Y₃Sb₂S (P3̄m1) by MACE-MPA-0 (machine-learned potential) (remark: without LO-TO splitting) → highest zone-center phonon frequency 207 cm⁻¹